Calculated properties

At the r2SCAN meta-GGA level, Zn2Pt7Sr3 (R-3m) shows a plasma frequency of 3.17 eV, an rms band velocity at the Fermi level of 4.04 ×10⁵ m/s, a ρ_0λ product of 21.0 ×10⁻¹⁶ Ω m², a smallest intraband plasma frequency of 2.45 eV, a maximum plasma frequency of 3.48 eV and a resistivity–mean free path product along the best axis of 17.9 ×10⁻¹⁶ Ω m².
At the r2SCAN meta-GGA level, Al3V4Zr2N3 (C2/c) shows a plasma frequency of 1.61 eV, an rms band velocity at the Fermi level of 1.56 ×10⁵ m/s, a ρ_0λ product of 33.2 ×10⁻¹⁶ Ω m², a smallest intraband plasma frequency of 1.12 eV, a maximum plasma frequency of 1.86 eV and a resistivity–mean free path product along the best axis of 24.8 ×10⁻¹⁶ Ω m².
According to r2SCAN meta-GGA, Zn4Ag4Mg (I4/mmm) has a plasma frequency of 8.29 eV, an rms band velocity at the Fermi level of 13.0 ×10⁵ m/s, a ρ_0λ product of 9.59 ×10⁻¹⁶ Ω m², a smallest intraband plasma frequency of 8.10 eV, a maximum plasma frequency of 8.65 eV and a resistivity–mean free path product along the best axis of 8.96 ×10⁻¹⁶ Ω m².
According to r2SCAN meta-GGA, LaNiZn2 (Cmcm) has a plasma frequency of 4.07 eV, an rms band velocity at the Fermi level of 5.32 ×10⁵ m/s, a ρ_0λ product of 16.4 ×10⁻¹⁶ Ω m², a smallest intraband plasma frequency of 3.13 eV, a maximum plasma frequency of 4.88 eV and a resistivity–mean free path product along the best axis of 11.7 ×10⁻¹⁶ Ω m².
According to r2SCAN meta-GGA, Zn5Mn2 (C2/c) has a plasma frequency of 3.08 eV, an rms band velocity at the Fermi level of 3.65 ×10⁵ m/s, a ρ_0λ product of 20.6 ×10⁻¹⁶ Ω m², a smallest intraband plasma frequency of 2.82 eV, a maximum plasma frequency of 3.43 eV and a resistivity–mean free path product along the best axis of 17.7 ×10⁻¹⁶ Ω m².
At the r2SCAN meta-GGA level, MnMo2Ta3 (Cmmm) shows a plasma frequency of 5.94 eV, an rms band velocity at the Fermi level of 6.13 ×10⁵ m/s, a ρ_0λ product of 9.10 ×10⁻¹⁶ Ω m², a smallest intraband plasma frequency of 5.53 eV, a maximum plasma frequency of 6.31 eV and a resistivity–mean free path product along the best axis of 8.49 ×10⁻¹⁶ Ω m².
At the r2SCAN meta-GGA level, PtVTi2 (P42/mmc) shows a plasma frequency of 3.26 eV, an rms band velocity at the Fermi level of 2.50 ×10⁵ m/s, a ρ_0λ product of 12.9 ×10⁻¹⁶ Ω m², a smallest intraband plasma frequency of 2.36 eV, a maximum plasma frequency of 3.63 eV and a resistivity–mean free path product along the best axis of 10.8 ×10⁻¹⁶ Ω m².
At the r2SCAN meta-GGA level, Zn6Ba2Si3 (P-62m) shows a plasma frequency of 2.74 eV, an rms band velocity at the Fermi level of 5.05 ×10⁵ m/s, a ρ_0λ product of 34.0 ×10⁻¹⁶ Ω m², a smallest intraband plasma frequency of 1.98 eV, a maximum plasma frequency of 3.84 eV and a resistivity–mean free path product along the best axis of 16.9 ×10⁻¹⁶ Ω m².
According to r2SCAN+rVV10, Bi3RhCa3 (C2/m) has a plasma frequency of 2.41 eV, an rms band velocity at the Fermi level of 3.45 ×10⁵ m/s, a ρ_0λ product of 32.2 ×10⁻¹⁶ Ω m², a smallest intraband plasma frequency of 1.56 eV, a maximum plasma frequency of 3.02 eV and a resistivity–mean free path product along the best axis of 22.3 ×10⁻¹⁶ Ω m².
According to r2SCAN meta-GGA, IrRh8 (I4/mmm) has a plasma frequency of 8.05 eV, an rms band velocity at the Fermi level of 5.43 ×10⁵ m/s, a ρ_0λ product of 4.42 ×10⁻¹⁶ Ω m², a smallest intraband plasma frequency of 7.92 eV, a maximum plasma frequency of 8.11 eV and a resistivity–mean free path product along the best axis of 4.42 ×10⁻¹⁶ Ω m².
At the r2SCAN meta-GGA level, InMg2Y8 (C2/m) shows a plasma frequency of 1.86 eV, an rms band velocity at the Fermi level of 2.16 ×10⁵ m/s, a ρ_0λ product of 32.7 ×10⁻¹⁶ Ω m², a smallest intraband plasma frequency of 1.45 eV, a maximum plasma frequency of 2.10 eV and a resistivity–mean free path product along the best axis of 25.6 ×10⁻¹⁶ Ω m².
At the r2SCAN meta-GGA level, In3Ni4Y2 (Cmce) shows a plasma frequency of 3.04 eV, an rms band velocity at the Fermi level of 3.28 ×10⁵ m/s, a ρ_0λ product of 18.7 ×10⁻¹⁶ Ω m², a smallest intraband plasma frequency of 2.82 eV, a maximum plasma frequency of 3.30 eV and a resistivity–mean free path product along the best axis of 15.6 ×10⁻¹⁶ Ω m².
At the r2SCAN meta-GGA level, Ir2Nb2Sr (I4/mmm) shows a plasma frequency of 3.63 eV, an rms band velocity at the Fermi level of 4.50 ×10⁵ m/s, a ρ_0λ product of 17.7 ×10⁻¹⁶ Ω m², a smallest intraband plasma frequency of 2.97 eV, a maximum plasma frequency of 3.91 eV and a resistivity–mean free path product along the best axis of 15.6 ×10⁻¹⁶ Ω m².
At the r2SCAN meta-GGA level, InRhNiLa (Pmma) shows a plasma frequency of 4.35 eV, an rms band velocity at the Fermi level of 4.65 ×10⁵ m/s, a ρ_0λ product of 12.8 ×10⁻¹⁶ Ω m², a smallest intraband plasma frequency of 4.06 eV, a maximum plasma frequency of 4.52 eV and a resistivity–mean free path product along the best axis of 12.0 ×10⁻¹⁶ Ω m².
According to r2SCAN meta-GGA, Ru4Nb5Ta (C2/m) has a plasma frequency of 4.00 eV, an rms band velocity at the Fermi level of 3.70 ×10⁵ m/s, a ρ_0λ product of 13.1 ×10⁻¹⁶ Ω m², a smallest intraband plasma frequency of 3.58 eV, a maximum plasma frequency of 4.50 eV and a resistivity–mean free path product along the best axis of 10.4 ×10⁻¹⁶ Ω m².
At the r2SCAN+U level, WAmRa2O6 (Fm-3m) shows a plasma frequency of 0.78 eV, an rms band velocity at the Fermi level of 1.52 ×10⁵ m/s, a ρ_0λ product of 147 ×10⁻¹⁶ Ω m² and a transport spin polarisation of 100 %.
According to r2SCAN+rVV10, SnTe5 (P2/m) has a plasma frequency of 4.32 eV, an rms band velocity at the Fermi level of 7.56 ×10⁵ m/s, a ρ_0λ product of 21.3 ×10⁻¹⁶ Ω m², a smallest intraband plasma frequency of 3.75 eV, a maximum plasma frequency of 4.96 eV and a resistivity–mean free path product along the best axis of 16.7 ×10⁻¹⁶ Ω m².
At the r2SCAN meta-GGA level, Mn2NiN2 (I4/mmm) shows a plasma frequency of 2.56 eV, an rms band velocity at the Fermi level of 3.40 ×10⁵ m/s, a ρ_0λ product of 29.4 ×10⁻¹⁶ Ω m², a smallest intraband plasma frequency of 1.14 eV, a maximum plasma frequency of 3.03 eV and a resistivity–mean free path product along the best axis of 21.8 ×10⁻¹⁶ Ω m².
According to r2SCAN meta-GGA, PtRuNiU (Pmmm) has a plasma frequency of 2.92 eV, an rms band velocity at the Fermi level of 2.45 ×10⁵ m/s, a ρ_0λ product of 18.7 ×10⁻¹⁶ Ω m², a smallest intraband plasma frequency of 2.62 eV, a maximum plasma frequency of 3.10 eV and a resistivity–mean free path product along the best axis of 16.5 ×10⁻¹⁶ Ω m².
According to r2SCAN meta-GGA, SnRhU (P-62m) has a plasma frequency of 1.18 eV, an rms band velocity at the Fermi level of 1.17 ×10⁵ m/s, a ρ_0λ product of 45.8 ×10⁻¹⁶ Ω m², a smallest intraband plasma frequency of 1.00 eV, a maximum plasma frequency of 1.25 eV and a resistivity–mean free path product along the best axis of 40.5 ×10⁻¹⁶ Ω m².
At the r2SCAN meta-GGA level, HfNbRh6 (P-6m2) shows a plasma frequency of 4.95 eV, an rms band velocity at the Fermi level of 3.96 ×10⁵ m/s, a ρ_0λ product of 8.97 ×10⁻¹⁶ Ω m², a smallest intraband plasma frequency of 4.82 eV, a maximum plasma frequency of 5.01 eV and a resistivity–mean free path product along the best axis of 8.94 ×10⁻¹⁶ Ω m².
At the r2SCAN meta-GGA level, Ga3NiCo (P2/m) shows a plasma frequency of 4.03 eV, an rms band velocity at the Fermi level of 4.58 ×10⁵ m/s, a ρ_0λ product of 16.1 ×10⁻¹⁶ Ω m², a smallest intraband plasma frequency of 3.76 eV, a maximum plasma frequency of 4.20 eV and a resistivity–mean free path product along the best axis of 14.5 ×10⁻¹⁶ Ω m².
According to r2SCAN meta-GGA, Mo2Sr2N5 (Pmm2) has a plasma frequency of 2.14 eV, an rms band velocity at the Fermi level of 3.12 ×10⁵ m/s, a ρ_0λ product of 36.4 ×10⁻¹⁶ Ω m², a smallest intraband plasma frequency of 1.75 eV, a maximum plasma frequency of 2.44 eV and a resistivity–mean free path product along the best axis of 32.5 ×10⁻¹⁶ Ω m².
At the r2SCAN meta-GGA level, PdNi6Fe (P4/mmm) shows a plasma frequency of 6.01 eV, an rms band velocity at the Fermi level of 4.43 ×10⁵ m/s, a ρ_0λ product of 8.12 ×10⁻¹⁶ Ω m², a smallest intraband plasma frequency of 5.74 eV, a maximum plasma frequency of 6.14 eV and a resistivity–mean free path product along the best axis of 7.60 ×10⁻¹⁶ Ω m².
At the r2SCAN meta-GGA level, Sc6BBi2 (Fm-3m) shows a plasma frequency of 2.06 eV, an rms band velocity at the Fermi level of 2.17 ×10⁵ m/s, a ρ_0λ product of 31.9 ×10⁻¹⁶ Ω m² and a transport spin polarisation of -8 %.
According to r2SCAN meta-GGA, Ru6MnTa5 (Immm) has a plasma frequency of 3.75 eV, an rms band velocity at the Fermi level of 3.36 ×10⁵ m/s, a ρ_0λ product of 13.9 ×10⁻¹⁶ Ω m², a smallest intraband plasma frequency of 3.56 eV, a maximum plasma frequency of 4.10 eV and a resistivity–mean free path product along the best axis of 11.5 ×10⁻¹⁶ Ω m².
According to r2SCAN meta-GGA, Ni5CoFe2 (Pbam) has a plasma frequency of 6.23 eV, an rms band velocity at the Fermi level of 6.50 ×10⁵ m/s, a ρ_0λ product of 10.5 ×10⁻¹⁶ Ω m², a smallest intraband plasma frequency of 6.15 eV, a maximum plasma frequency of 6.35 eV and a resistivity–mean free path product along the best axis of 9.58 ×10⁻¹⁶ Ω m².
According to r2SCAN meta-GGA, Ga5Rh4Fe (P4/mmm) has a plasma frequency of 3.37 eV, an rms band velocity at the Fermi level of 4.57 ×10⁵ m/s, a ρ_0λ product of 22.6 ×10⁻¹⁶ Ω m², a smallest intraband plasma frequency of 2.81 eV, a maximum plasma frequency of 3.62 eV and a resistivity–mean free path product along the best axis of 19.4 ×10⁻¹⁶ Ω m².
According to r2SCAN meta-GGA, Rh5FeSc2B2 (P4/mbm) has a plasma frequency of 2.52 eV, an rms band velocity at the Fermi level of 3.34 ×10⁵ m/s, a ρ_0λ product of 30.6 ×10⁻¹⁶ Ω m², a smallest intraband plasma frequency of 1.74 eV, a maximum plasma frequency of 3.60 eV and a resistivity–mean free path product along the best axis of 16.0 ×10⁻¹⁶ Ω m².
According to r2SCAN meta-GGA, Pd12Ag3Al (P4/mmm) has a plasma frequency of 5.25 eV, an rms band velocity at the Fermi level of 3.88 ×10⁵ m/s, a ρ_0λ product of 8.64 ×10⁻¹⁶ Ω m², a smallest intraband plasma frequency of 5.23 eV, a maximum plasma frequency of 5.28 eV and a resistivity–mean free path product along the best axis of 8.50 ×10⁻¹⁶ Ω m².
At the r2SCAN meta-GGA level, Ca4Ag2Ge (R-3m) shows a plasma frequency of 3.22 eV, an rms band velocity at the Fermi level of 6.41 ×10⁵ m/s, a ρ_0λ product of 31.4 ×10⁻¹⁶ Ω m², a smallest intraband plasma frequency of 3.13 eV, a maximum plasma frequency of 3.40 eV and a resistivity–mean free path product along the best axis of 29.0 ×10⁻¹⁶ Ω m².
According to r2SCAN meta-GGA, NiCo3P4 (Pm) has a plasma frequency of 2.95 eV, an rms band velocity at the Fermi level of 2.92 ×10⁵ m/s, a ρ_0λ product of 17.9 ×10⁻¹⁶ Ω m², a smallest intraband plasma frequency of 2.58 eV, a maximum plasma frequency of 3.17 eV and a resistivity–mean free path product along the best axis of 16.2 ×10⁻¹⁶ Ω m².